Formula, Symmetry, Case, Theory, Remark, Result
Fe5Co2Ni, Pm, "neutral Ni-on-Fe antisite (NiFe) (next to 1 Co, 5 Fe and 2 Ni), 32-site supercell", DFT (PBEsol), -, electronic density of states near the Fermi level (within about 0.4 eV) 1.021 states/eV per atom; spin polarization near EF -40.50 %; net μ_spin per cell 65.28 μB; maximum atom-resolved spin moment 2.633 μB
Ti6Sn2O, P-3m1, "neutral Ti-site vacancy (VTi), 27-site supercell", HSE06 hybrid DFT, -, electronic density of states near the Fermi level (within about 0.4 eV) 0.623 states/eV per atom
Hf2Nb2S5Te3, Pm, "Bi substituting for Te (site 3 of 3), 1 in 6", HSE06+D3(BJ), "doubtful: the average over energy may be far from the value at the Fermi level itself, and can even change the other way", electronic density of states near the Fermi level (within about 0.4 eV) 0.359 states/eV per atom
Ir2Al3, P-3m1, "neutral Kr interstitial, 45-atom cell", r2SCAN meta-GGA, -, electronic density of states near the Fermi level (within about 0.4 eV) 0.356 states/eV per atom
Ru2CoAl3, Fmmm, "Pt substituting for Al (PtAl) (next to 2 Co and 6 Ru), 1 out of 12", SCAN+rVV10, -, electronic density of states near the Fermi level (within about 0.4 eV) 0.497 states/eV per atom
CaMg5AlIn, C2/c, -, HISS, doubtful, electronic density of states near the Fermi level (within about 0.4 eV) 0.258 states/eV per atom
Sc3RhIn3Sn2, P31m, "neutral Sn-site vacancy (VSn), 27-site supercell", r2SCAN meta-GGA, -, electronic density of states near the Fermi level (within about 0.4 eV) 0.458 states/eV per atom
rock salt TiC, -, -, r2SCAN+SOC, -, electronic density of states near the Fermi level (within about 0.4 eV) 0.136 states/eV per atom
FeRh2In, Fm-3m, "Cu substituting for Rh (CuRh), 1 out of 16", r2SCAN meta-GGA, -, electronic density of states near the Fermi level (within about 0.4 eV) 0.727 states/eV per atom; spin polarization near EF -51.57 %; net μ_spin per cell 36.87 μB; maximum atom-resolved spin moment 3.512 μB
Zr4TiC5, R-3m, "neutral interstitial N atom (N_i), 30-site supercell", r2SCAN+SOC, -, electronic density of states near the Fermi level (within about 0.4 eV) 0.162 states/eV per atom
Pt3S2Se2Te2, P3m1, -, r2SCAN+D3(BJ), -, electronic density of states near the Fermi level (within about 0.4 eV) 0.304 states/eV per atom
Ti5Ge2Sb, I4/mcm, -, HSE06 hybrid DFT, -, electronic density of states near the Fermi level (within about 0.4 eV) 0.694 states/eV per atom
Mn6B2Si, Immm, "Ni substituting for Mn (NiMn) (3-fold site), 1 out of 24", DFT (PBEsol), doubtful, electronic density of states near the Fermi level (within about 0.4 eV) 1.043 states/eV per atom; spin polarization near EF 1.83 %; maximum atom-resolved spin moment 1.067 μB
YSc2N, R-3m, "neutral Y-on-Sc antisite, 36-atom cell", HSE06 hybrid DFT, -, electronic density of states near the Fermi level (within about 0.4 eV) 0.786 states/eV per atom
A15 Ta3Au, -, "Ru substituting for Au (RuAu), 1 out of 8", HSE06 hybrid DFT, -, electronic density of states near the Fermi level (within about 0.4 eV) 0.827 states/eV per atom
Zr2WCr2Mo, C2/m, -, TM, -, electronic density of states near the Fermi level (within about 0.4 eV) 0.707 states/eV per atom; ΔH_mix relative to Zr2WMo3 (R-3m) and Zr2WCr3 (R-3m) 10.25 meV atom⁻¹
SrGa6, P4/mmm, -, DFT (PBEsol), -, electronic density of states near the Fermi level (within about 0.4 eV) 0.299 states/eV per atom
Sr2HfPt4Ge3, C222, "Au substituting for Pt (AuPt) (site 1 of 3), 1 out of 12", DFT (PBEsol), -, electronic density of states near the Fermi level (within about 0.4 eV) 0.555 states/eV per atom
Hf2Zr4TiN7, Cm, -, vdW-DF-cx, -, electronic density of states near the Fermi level (within about 0.4 eV) 0.338 states/eV per atom
Bi2Te3-type In2Te3, R-3m, "Si substituting for Te (6-fold site), 1 in 21", rVV10, -, electronic density of states near the Fermi level (within about 0.4 eV) 0.519 states/eV per atom
RuRh3, Pm-3m, -, r2SCAN meta-GGA, -, electronic density of states near the Fermi level (within about 0.4 eV) 1.212 states/eV per atom
Sc3Pt2Au, P4/mmm, "Pd substituting for Pt (PdPt), 1 out of 8", r2SCAN meta-GGA, -, electronic density of states near the Fermi level (within about 0.4 eV) 0.596 states/eV per atom
Sr3Ni4Cu4, I-42m, "Y substituting for Sr (YSr), 1 out of 9", r2SCAN+rVV10, "doubtful: the average over energy may be far from the value at the Fermi level itself, and can even change the other way", electronic density of states near the Fermi level (within about 0.4 eV) 0.420 states/eV per atom
Sc3PdAg2, P4/mmm, "neutral Pd-site vacancy (VPd), 24-site supercell", revTPSS, -, electronic density of states near the Fermi level (within about 0.4 eV) 0.951 states/eV per atom
Pd, Fm-3m, "W substituting for Pd, 1 in 27", r2SCAN+SOC, -, electronic density of states near the Fermi level (within about 0.4 eV) 1.346 states/eV per atom
TaWIr6, P4/mmm, "neutral Ir-on-Ta antisite (IrTa), 32-site supercell", DFT (PBEsol), -, electronic density of states near the Fermi level (within about 0.4 eV) 0.572 states/eV per atom
RuAsO4, I41md, "S substituting for O (next to 2 As and 1 Ru), 1 in 16", DFT (PBEsol), doubtful: the cell isn't fully relaxed, electronic density of states near the Fermi level (within about 0.4 eV) 0.402 states/eV per atom
Fe13Si3, Pm-3m, "Mn substituting for Fe (site 3 of 4), 1 in 26", SOGGA11, -, electronic density of states near the Fermi level (within about 0.4 eV) 1.071 states/eV per atom; spin polarization near EF 33.98 %; net μ_spin per cell 39.62 μB; maximum atom-resolved spin moment 2.338 μB
CrTiHfN3, Cm, -, DFT (PBEsol), -, electronic density of states near the Fermi level (within about 0.4 eV) 0.414 states/eV per atom; spin polarization near EF -17.58 %; maximum atom-resolved spin moment 1.678 μB
Ta4W2Mo3, P-3m1, "Hf substituting for Ta (HfTa) (next to 7 Mo, 4 Ta and 3 W), x_Hf = 6.25%", DFT (PBEsol), -, electronic density of states near the Fermi level (within about 0.4 eV) 0.646 states/eV per atom
Fe5Ga, C2/m, "In substituting for Ga (InGa), 1 out of 4", r2SCAN+rVV10, -, electronic density of states near the Fermi level (within about 0.4 eV) 0.555 states/eV per atom; spin polarization near EF -41.89 %; net μ_spin per cell 53.04 μB; maximum atom-resolved spin moment 2.861 μB
Ge5Si2C, Cmm2, "neutral Si-site vacancy (VSi), 32-site supercell", r2SCAN meta-GGA, -, electronic density of states near the Fermi level (within about 0.4 eV) 0.222 states/eV per atom